First-principles data

β-Ga2O3 [C2/m], Li on Ga's site next to interstitial H, in its lowest form at each charge by HSE06 (remark: the supercell may bias an open shell's anisotropy; not checked against measurements) → hydrostatic strain-induced shift in formation energy for charge state q = 0 at ΔV/V = -1.5% 43 meV, hydrostatic strain-induced shift in formation energy for charge state q = 0 at ΔV/V = +1.5% -50 meV, change in defect formation energy at -2% biaxial strain in the (001) plane for charge state 0 165 meV, change in defect formation energy at +2% biaxial strain in the (001) plane for charge state 0 -215 meV, strain-induced shift in formation energy for charge state q = 0, uniaxial stress along [100], ε = -1% 63 meV, strain-induced shift in formation energy for charge state q = 0, uniaxial stress along [100], ε = +1% -65 meV
p(2×2) asymmetric-dimer phase of clean Si₀.₅Ge₀.₅(100), O atom (bonded to C, and to Si of the surface) of intact adsorbed hexafluoroacetylacetone (enol), adsorbate coverage of 0.82 per nm² by r2SCAN on r2SCAN+rVV10 geometries (remark: one random arrangement of the alloy) → Bader atomic charge q(O) in the electronic ground state -1.38 e, Bader charge on O in the core-hole state, including the charge of the hole -0.82 e, extra electrons in the adsorbate's Bader volumes with the core hole relative to the ground state (overestimate of charge transfer) 0.23
Al,Sc-codoped polar orthorhombic (Pca2_1) ZrO₂ with Al on 3.12% and Sc on 3.12% of the cation sites and compensating vacancies on 1.56% of the O sites, stress-free, Zr₃₀AlScO₆₃ SQS supercell, one configuration by HSE06 (remark: not checked against measurements) → cell parameter a 5.255 Å, unit-cell parameter b 5.047 Å, c-axis lattice parameter 5.079 Å
MoBr₄(g) + 8 SiH₂I₂(g) → MoSi₂(s) + 4 SiI₄(g) + 2 SiBr₂(g) + 8 H₂(g) by CCSD(T) with measured sublimation enthalpies and rev-vdW-DF2's formation energy of the solid → reaction enthalpy at 298 K -2.06 eV
free pair of neutral hydrogen and palladium atoms, lowest-lying state found, central collision (b = 0), energy in the centre-of-mass frame by scalar-relativistic Hartree-Fock (remark: not checked against measurements) → distance of closest approach at 1000 eV 0.1923 Å, distance of closest approach at 3000 eV 0.1032 Å
Si(111), with one H on each top Si atom, etch step (*Si)3Si• + BCl3(g) → (*Si)3SiCl + BCl2(g) (the dangling bond taking Cl from BCl3), 1.15 nm² cell by HSE06-D3(BJ)//r2SCAN+rVV10 (remark: its k-points omit Γ, so the gap may be too wide) → vacuum-aligned lowest unoccupied level of the product slab, free of gaseous products -3.65 eV
aqueous cleavage of the Si-O bond of Si(OH)3-OGe(OH)3 (a cluster model of SiGe's oxide) by water (helped by H3PO4), plus 3 explicit H2O, etchant conc. 1 M, proceeding associatively by r2SCAN-D4/SMD//B3LYP-D4 (remark: this method missed its lab check) → free energy of activation ΔG_act (25 °C, max. rise from reactants or any prior minimum) 67.0 kJ mol⁻¹, log10 k (Eyring, per bond, k in s⁻¹, 25 °C, 1 M etchant) 1.1
reaction Al(Me-amd)(CH3)* → Al(CH3)* + Me-amd* on Al-terminated RuAl(100), Me-amd: N,N'-dimethylacetamidinate by rev-vdW-DF2 → TS Al···N distance (bond cleavage) 2.94 Å, abs(ν_imag) at the TS, rigid slab 44 cm^-1, net Bader charge on the adsorbate in the activated complex -1.32 e, zero-point energy correction to the forward activation energy 0.01 eV
gaseous AlH(vinyl), name: hydrido(vinyl)aluminium by ωB97M-V without VV10//ωB97X-D3(BJ) (remark: not checked against measurements) → mean static electronic polarisability 9.94 Å3
the reaction cyclo[C(CH2CH3)CH2CHCHCHCH]* → PhEt* + H* on Ru(10-15), PhEt: ethylbenzene by harmonic transition-state theory on optB88-vdW//rev-vdW-DF2 (remark: the same calculation in rev-vdW-DF2 missed its lab check on barriers) → log₁₀ of the forward rate constant k_f (s⁻¹) at 200 °C 8.7, log₁₀ of the forward rate constant k_f (s⁻¹) at 300 °C 9.5, log₁₀ of the forward rate constant k_f (s⁻¹) at 400 °C 10.0, log10 of the site-normalized backward rate constant in s⁻¹ at unit coverages, 300 °C 3.4
bare (111) face of copper, benzoic acid adsorbed, simulation cell cross-section 0.88 nm² by rev-vdW-DF2//r2SCAN+rVV10 (remark: this method missed its lab check on desorption) → molecular adsorption energy (negative if bound) -0.67 eV
gas-phase reaction Sn(iPr)(NMe2)3 + HF → SnF(NMe2)3 + C3H8 by CCSD(T)//PBE0-D3(BJ) (remark: not checked against measurements; the barrier from the reactants' complex may be much higher) → ΔH^‡ at 298 K for one step, referenced to isolated reactants 98.9 kJ mol⁻¹
gas-phase dissociative electron attachment e⁻ + Nb(OMe)2 → Nb(OMe)⁻ + OCH3 by ωB97M-V//ωB97X-D3(BJ) (remark: not checked against measurements) → reaction threshold energy from thermochemistry at 0 K 4.42 eV
an isolated pair of neutral Ga and Re atoms, lowest electronic state found, head-on collision, by centre-of-mass energy by scalar-relativistic ωB97M-V (remark: not checked against measurements) → distance of closest approach at 300 eV 0.884 Å, distance of closest approach at 1000 eV 0.661 Å, distance of closest approach at 3000 eV 0.4873 Å
amorphous SiO2 with 4.1 OH per nm², reaction [C2F3O2]* + MoCl5 → Cl* + [C2F3O2]MoCl4 at a full inhibitor layer of CF3COOH (bound by CF3COOH + OH* → C2O2F3* + H2O; 3.4 per nm²), less one molecule per cell,, 1.45 nm² cell, gas at 10 Pa by transition-state theory on optB88-vdW//r2SCAN+rVV10 (remark: not checked against measurements; one patch of a glass that a learned potential made; the slab has a lower form; with estimated vibrations) → lg(r_net / s⁻¹) per site, competing pathways excluded, T = 250 °C -10.6, lg(r_net / s⁻¹) per site, competing pathways excluded, T = 400 °C -8.4, lg(r_net / s⁻¹) per site, competing pathways excluded, T = 550 °C -7.0
regular Hf-O bond near the interface of monoclinic HfO2(001) on amorphous SiO2, 0.3 Å into the monoclinic HfO2 from interface 1, total charge 0, reaction: Hf-O + H2 → Hf-H + H-O by RPBE (remark: one path at one site in one model; not checked against measurements) → forward energy barrier 1.68 eV, E_a,rev 0.60 eV, reaction energy ΔE_r (E_FS − E_IS) 1.08 eV
low-density a-InGaZnO₄ (ρ = 5.53 g/cm³), O atom (bonded to 2 In, 1 Ga and 1 Zn; 3.47 Å from the defect) at an O vacancy holding two H (charge +2; as one H on metal and a hydroxyl; the missing O was bonded to 3 In and 1 Ga; nearest metals Ga at 1.9 Å, In at 2.3 Å, In at 2.4 Å, In at 2.6 Å and In at 3.5 Å) by r²SCAN (remark: not checked against measurements; a learned potential made the glass; includes a lasting rearrangement of the glass; without the cell's charged background, about 0.2 eV higher per unit of positive charge; with the core hole its sign may differ) → initial-state O 1s core-level binding energy shift relative to the O average in the defect-free film 0.22 eV, ΔE_B(O 1s, initial state) with respect to the same site in the defect-free cell 0.23 eV
O-substituted monolayer MoS₂ with 5.7 S atoms per nm² replaced, 1.40 nm^2 surface supercell by rev-vdW-DF2//r2SCAN+rVV10 → vacuum-level shift ΔE_vac from the unmodified surface, with the slab-interior potential as reference 0.61 eV
4H-SiC, pair made of substitutional F on the C site and substitutional P on the C site, 4H polytype, charge +2, on the C site with 4 Si at 1.89 Å, atom: Si with 2 C at 1.85 to 1.86 Å, 1 P at 2.22 Å and 1 Si at 2.58 Å, 2.2 Å from the defect by r²SCAN → ground-state q_Bader(Si) 1.86 e, defect-induced change in the Bader charge on silicon -0.87 e
TiO₂ in the anatase structure with Ti-site substitution of 1 Zr per 8 f.u., P4̄2m symmetry, no external stress, undistorted anatase cell axes, a ≤ b by PBEsol on r2SCAN+rVV10 geometries (remark: this method missed its lab check) → high-frequency dielectric constant along a 6.56, high-frequency dielectric constant along b 6.56, optical dielectric constant along the c axis 5.95
amorphous indium gallium zinc oxide with an atomic ratio of In:Ga:Zn = 10:1:1, In atom (bonded to 6 O at 2.17 to 2.28 Å), sample 2, generated by quenching, no defect introduced by LAK on r2SCAN geometries (remark: such values missed their lab check, which had only other elements; a learned potential made the glass) → ¹¹⁵In C_Q -138 MHz
amorphous Ga-Zn oxide (Ga:Zn = 1:2), O atom (bonded to 1 Ga and 3 Zn; 3.70 Å from the defect) at interstitial H (charge -1; as H on metal; nearest metals Zn at 1.6 Å, Zn at 1.8 Å, Ga at 2.8 Å, Ga at 2.9 Å and Ga at 3.1 Å) by r²SCAN (remark: such values missed their lab check; a learned potential made the glass; usually not the lowest form at this charge) → ¹⁷O C_Q -3.87 MHz, asymmetry η_Q of the quadrupole coupling tensor 0.67
Ti-doped In₂O₃ (Ia-3, 6.25% of In sites substituted, 1.9×10²¹ cm⁻³), ordered array of neutral impurities, 6 nearest-neighbor O, pure host's r2SCAN lattice, local symmetry 2, spin-orbit coupling neglected by HSE06 on r2SCAN geometries (remark: not checked against measurements; another form is close in energy, and other methods may prefer it) → E_F − E_CBM of the pure host at equal electron concentration with a homogeneous compensating background charge 1.774 eV
vacant N site near the junction of Si₃N₄ with the (001) surface of Si, 0.1 Å on the Si side of interface 1, site bonded to 3 Si atoms by TASK (remark: one site in one model; the same calculation in HSE06 missed its lab check) → trap energy E_T − E_V for the +1/0 transition, referenced to the Si valence band 0.07 eV, trap energy E_T − E_V for the 0/-1 transition, referenced to the Si valence band 0.51 eV
wurtzite GaN [P63mc], Fe on Ga's site, neutral, 5 unpaired electrons, 1e20 defects/cm³ by PBEsol (partly with r2SCAN force constants) + T-matrix and Boltzmann transport (remark: the same calculation in r2SCAN missed its lab check; leaves out scattering by the defect's spin or reorientation) → mean rate of pure mass-difference scattering of phonons by defects at 1 THz 0.0019 ns⁻¹, mean rate of pure mass-difference scattering of phonons by defects at 1.5 THz 0.0099 ns⁻¹, mean rate of pure mass-difference scattering of phonons by defects at 2 THz 0.033 ns⁻¹, mean rate of pure mass-difference scattering of phonons by defects at 3 THz 0.20 ns⁻¹, mean rate of pure mass-difference scattering of phonons by defects at 4 THz 1.0 ns⁻¹, mean rate of pure mass-difference scattering of phonons by defects at 6 THz 6.2 ns⁻¹
free-standing 2H-MoTe₂ monolayer with Pd at the Te site by dielectric-dependent range-separated hybrid r2SCAN (remark: a charge is only barely stable) → favoured charge state q for E_F in the middle of the gap 0.00 e, upper end of the range of stable charges 1 e, most negative thermodynamically stable charge -1 e
CH₃CHCH₂(ads) → CH₂CHCH₂(ads) + H(ads) on Rh(111) at a CO precoverage of 9.9 nm⁻², cell cross-section 1.01 nm^2 by harmonic transition-state theory on r2SCAN+rVV10//rev-vdW-DF2 (remark: the same calculation in rev-vdW-DF2 missed its lab check on clean surfaces' barriers; the slab's lower magnetic state isn't used) → log₁₀ of the forward rate constant k_f (s⁻¹) at 200 °C 10.7, log₁₀ of the forward rate constant k_f (s⁻¹) at 300 °C 11.0, log₁₀ of the forward rate constant k_f (s⁻¹) at 400 °C 11.2, log10 of the site-normalized backward rate constant in s⁻¹ at unit coverages, 300 °C 8.0
dissociation of adsorbed CH₃CH₂C into adsorbed CH₃CHC and H on Ir(211) by rev-vdW-DF2 → TS C···H distance (bond cleavage) 1.48 Å, abs(ν_imag) at the TS, rigid slab 693 cm^-1, net Bader charge on the adsorbate in the activated complex -0.25 e, zero-point energy correction to the forward activation energy -0.13 eV
gaseous InMe3(CO), name: carbonyltrimethylindium by ωB97M-V//ωB97X-D3(BJ) → C(2p) character of the hole left by vertical ionisation 76 %, In(5p) character of the hole left by vertical ionisation 11 %, H(1s) character of the hole left by vertical ionisation 5 %, C(2s) character of the hole left by vertical ionisation 4 %, rms radius of the hole orbital for vertical ionization 2.0 Å
Al₃Sc [Pm3̄m, #221], isolated 1.89 nm thick (111) slab, 8-layer slab at 300 K, current in the [101̄] direction by RPBE on rescaled r2SCAN geometries (remark: not checked against measurements) → ballistic-limit G/W (chemical potential shift Δμ = -0.2 eV) 11.3 G₀/nm, ballistic-limit G/W (chemical potential shift Δμ = -0.1 eV) 10.9 G₀/nm, ballistic-limit G/W (chemical potential shift Δμ = +0.1 eV) 8.57 G₀/nm, ballistic-limit G/W (chemical potential shift Δμ = +0.2 eV) 9.03 G₀/nm
reaction Mo(CH2CHCH2)Cp(CO)2(g) + 5 NH3(g) → Mo(s) + CH2CCH2(g) + 5 HCN(g) + 2 CO(g) + 8 H2(g) by RPBE//rev-vdW-DF2 (remark: this method missed its lab check, putting depositions too far uphill) → electronic contribution to the reaction energy 12.57 eV, Gibbs reaction energy at 200 °C, all gases at 1 bar each 3.83 eV, Gibbs reaction energy at 300 °C, all gases at 1 bar each 2.44 eV, Gibbs reaction energy at 400 °C, all gases at 1 bar each 1.03 eV
the aqueous cleavage of the Zr-N bond of Zr(OH)3-NHZr(OH)3 (a cluster model of the oxidised surface of a nitride of Zr) by OH⁻, 3 further explicit waters, etchant at 1 mol/L, hydrolysis by ωB97M-V/SMD//B3LYP-D4 (remark: this method missed its lab check; rough, as its top isn't a saddle; the metal has fewer neighbors than in many solids, so may react far more easily than its film; the metal may hold too few waters; ωB97M-V's barriers on metals are below measured ones; forms with a further bridge, which can be much lower, were left out) → gas-phase electronic contribution to the activation free energy at 25 °C 53.0 kJ mol⁻¹, continuum solvation contribution to ΔG‡ at 25 °C 2.0 kJ mol⁻¹, ΔZPE‡ at 25 °C -7.9 kJ mol⁻¹, thermal contribution to the activation enthalpy (excluding zero-point energy) at 25 °C 0.8 kJ mol⁻¹, entropic contribution (−TΔS‡) to the Gibbs free energy of activation at 25 °C -3.1 kJ mol⁻¹